Na2TeO3 (sodium tellurite) (P21/c), negative charge carriers (e⁻) by r2SCAN + SOC → thermopower S with 1e+18 carriers/cm³ at 300 K -586 μV/K, thermopower S with 1e+19 carriers/cm³ at 300 K -389 μV/K, thermopower S with 1e+20 carriers/cm³ at 300 K -199 μV/K, thermopower S with 1e+21 carriers/cm³ at 300 K -59 μV/K
SnP4 (P21/c), hole transport by r2SCAN + SOC (remark: The undoped crystal's own electrons and holes change the coefficient by 10 μV/K or more up to 10²⁰ per cm³ at 300 K, up to 10²⁰ at 600 K and up to 10²¹ at 900 K, and the second set's often at heavier doping and lower temperature too. Those values, of which some even have their sign reversed, hang on the overlap, and on giving electrons and holes the same relaxation time. r2SCAN can close a real gap. HSE06 gives these bands no gap) → thermopower S with 1e+18 carriers/cm³ at 300 K -27 μV/K, thermopower S with 1e+19 carriers/cm³ at 300 K -27 μV/K, thermopower S with 1e+20 carriers/cm³ at 300 K -18 μV/K, thermopower S with 1e+21 carriers/cm³ at 300 K 27 μV/K
Na3MgHP2O8 (P-1), hole transport by r2SCAN + SOC → thermopower S with 1e+18 carriers/cm³ at 300 K 704 μV/K, thermopower S with 1e+19 carriers/cm³ at 300 K 506 μV/K, thermopower S with 1e+20 carriers/cm³ at 300 K 310 μV/K, thermopower S with 1e+21 carriers/cm³ at 300 K 128 μV/K
cubic antiperovskite Ca3GeO, hole transport by HSE06 + SOC → thermopower S with 1e+18 carriers/cm³ at 300 K 313 μV/K, thermopower S with 1e+19 carriers/cm³ at 300 K 144 μV/K, thermopower S with 1e+20 carriers/cm³ at 300 K 62 μV/K
Sr2NbO3N (Cmcm), hole transport by HSE06 + SOC → thermopower S with 1e+18 carriers/cm³ at 300 K 525 μV/K, thermopower S with 1e+19 carriers/cm³ at 300 K 327 μV/K, thermopower S with 1e+20 carriers/cm³ at 300 K 133 μV/K, thermopower S with 1e+21 carriers/cm³ at 300 K 20 μV/K
BaNb2O6 (barium metaniobate) (Pmma), negative charge carriers (e⁻) by r2SCAN + SOC → thermopower S with 1e+18 carriers/cm³ at 300 K -560 μV/K, thermopower S with 1e+19 carriers/cm³ at 300 K -362 μV/K, thermopower S with 1e+20 carriers/cm³ at 300 K -170 μV/K, thermopower S with 1e+21 carriers/cm³ at 300 K -34 μV/K
La3AlO6 (Cmc21), hole transport by r2SCAN + SOC → thermopower S with 1e+18 carriers/cm³ at 300 K 682 μV/K, thermopower S with 1e+19 carriers/cm³ at 300 K 484 μV/K, thermopower S with 1e+20 carriers/cm³ at 300 K 287 μV/K, thermopower S with 1e+21 carriers/cm³ at 300 K 105 μV/K
Ag3BO3 (silver orthoborate) (R-3c), negative charge carriers (e⁻) by r2SCAN + SOC → thermopower S with 1e+18 carriers/cm³ at 300 K -426 μV/K, thermopower S with 1e+19 carriers/cm³ at 300 K -233 μV/K, thermopower S with 1e+20 carriers/cm³ at 300 K -80 μV/K